Computed values

[DD-PBE0 on HSE06 geometries] α-quartz SiO2, vacant Si site, charge -1, spin 1/2, about C1 symmetry, nucleus: Si with 4 O at 1.61 to 1.64 Å, 1.64 Å from the atom with the most spin (remark: this charge is never the stable one): net spin within the atom's Voronoi cell = 0.001 electrons
[r2SCAN+rVV10] initially bare monoclinic HfO2 (-111) surface after exchanging 6.9 O nm⁻² for 2 Cl apiece, 1.31 nm² cell (remark: a rebuilt layer, which a real surface needn't reach): mean Bader charge of lifted surface Hf bonded to 5 Cl from the added atoms, before modification = 2.69 e, post-modification mean Bader charge, lifted surface Hf bonded to 5 added Cl = 2.42 e
[optB88-vdW//rev-vdW-DF2] CH3NCHCH adsorbed on the Co/Si-terminated CoSi(100) surface (remark: the same calculation in rev-vdW-DF2 missed its lab check): formation energy taking CH4(g), NH3(g) and H2(g) as reference states = 2.69 eV
[optB88-vdW//rev-vdW-DF2] surface step TiF4* + SiH3* → TiF3* + SiH3F* on the silicon-terminated (111) face of C54 TiSi2 (remark: the same calculation in rev-vdW-DF2 missed its lab check; only an estimate, as no saddle converged): energy barrier measured from the isolated adsorbed reactants = 0.44 eV
[HSE06 on r2SCAN geometries] amorphous InGaZnO4 quenched at 270 K/ps, Ga atom (bonded to 4 O at 1.83 to 1.89 Å) (the lower in coupling of 2 such), defect-free, quenched sample 4 (remark: such values missed their lab check; a learned potential made the glass): ⁷¹Ga quadrupolar coupling constant C_Q = 11.5 MHz
[r2SCAN+rVV10] monatomic N adsorbed on bare (100)-oriented silicon with p(2×2) dimer buckling, coverage 0.85 per nm²: net charge of the adsorbed species by Bader partitioning = -2.18 e, vacuum level shift ΔE_vac due to adsorption = 0.04 eV, absolute net spin population of the adsorbate from Hirshfeld analysis = 0.05 Bohr magnetons
[optB88-vdW//rev-vdW-DF2] cyclo[C(CH2CH3)(O)CHCHCHCH] adsorbed on Ru(0001) (remark: the same calculation in rev-vdW-DF2 missed its lab check): formation energy taking CH4(g), H2O(g) and H2(g) as reference states = 5.42 eV
[ωB97M-V/C-PCM//B3LYP-D4] cleavage of the Si–N bond of the silicon nitride cluster model Si(NH2)(OH)2-N(SiH3)2 by H3PO4 in aqueous solution, 3 further explicit waters, etchant at 1 mol/L, associative path (remark: this method missed its lab check; the change with temperature is unreliable; probably overstates the barrier, as another protonated group would leave first; ωB97M-V's Si-N barriers are far below those from measured etch rates): log10 of the Eyring rate constant per bond (s⁻¹) at 80 °C and 1 M etchant = 5.9, log10 of the Eyring rate constant per bond (s⁻¹) at 160 °C and 1 M etchant = 5.8
[HSE06 at r2SCAN's lattice] β-Si3N4, defect pair of O at the N position and a vacant Si site, charge -3, Cs symmetry, local vibrational mode: the only one found about its light atoms, in a phonon gap (remark: its lab check passed, but had no case like this; further local modes may be missing; may lie within the host's longitudinal optical band): harmonic vibrational frequency = 762 cm-1
[rev-vdW-DF2] the reaction cyclo[C(C)CHCHCHCHCH]* → CHCHCHCHCHCC* on Mo(110): C–C distance at the transition state (breaking bond) = 1.99 angstrom, modulus of the imaginary harmonic frequency of the transition structure on a rigid slab = 379 cm-1, net charge on the adsorbate at the saddle point (Bader partitioning) = -1.97 e, change in forward activation energy on including zero-point energy = -0.06 eV
[harmonic transition-state theory on RPBE//rev-vdW-DF2] conversion of adsorbed Al(C2H5)2 and adsorbed RhCl(PF3)2 into adsorbed Al(C2H5)2Cl and adsorbed Rh(PF3)2 on Al/Rh-terminated RhAl(110) (remark: only an estimate, as no saddle converged): log10 of the forward reaction rate per site in s⁻¹ at unit coverages and 200 °C = 9.3, log10 of the forward reaction rate per site in s⁻¹ at unit coverages and 300 °C = 9.9, log10 of the forward reaction rate per site in s⁻¹ at unit coverages and 400 °C = 10.3, log10 of the reverse rate constant in s⁻¹ at 300 °C, per site at unit coverages = 2.4
[dielectric-dependent range-separated hybrid r2SCAN] OH on S's site in free-standing monolayer 2H-MoS2 (remark: such values missed their lab check): (+1/0) CTL above the VBM = 1.82 eV, (+1/0) CTL below the CBM = 0.94 eV, charge-state transition energy E(+1/0) on the absolute vacuum scale = -4.84 eV
[HSE06 on r2SCAN+rVV10 geometries] hexagonal WS2 (2H, P63/mmc) with 6.25% Br occupancy of the S site (2.3×10²¹ Br atoms/cm³), bulk layered crystal, periodic array of neutral dopants, at the undoped r2SCAN+rVV10 lattice, no spin-orbit coupling (remark: not checked against measurements): penetration of the Fermi level into the rigid conduction band of the undoped host filled with as many electrons = 0.273 eV, electronic density of states at EF from the undoped band structure, rigidly filled with the same number of conduction electrons = 1.5e+22 per eV per cm³
[HSE] HfSiO4 (I41/amd), interstitial Sn, in the lowest form on its migration path (remark: a rival form or path lies close; not checked against measurements): relaxation volume in charge state +4 with the Fermi level at the valence band maximum = 19.2 Å^3, trace of the relaxation volume tensor for q = +4, EF at the CBM = 35.0 Å^3
[a mean-field microkinetic model on optB88-vdW//rev-vdW-DF2 (worse than guessing on published processes)] thermal ALD of Ir on Ir(111) from Ir(EtCp)(cod), then O3, then H2, doses: 10 Pa for 2 s then 100 Pa for 10 s then 100 Pa for 10 s, with 5 s purges, cod: 1,5-cyclooctadiene (remark: this model missed its lab check; the model has no sink for the precursor's carbon, so any that stays limits growth): T_low of the atomic layer deposition window, scanned from 50 to 400 °C = 275 °C
[r2SCAN+rVV10] a rearranged form of amorphous Al2O3 with OH, after adsorbing 0.9 HF per nm², 1.11 nm² cell (remark: a rebuilt layer, which a real surface needn't reach; one patch of a glass that a learned potential made): Q_Bader (mean) of added F bound to 1 Al = -0.89 e, ⟨d(F–Al)⟩ for added F bonded to 1 Al = 1.658 angstrom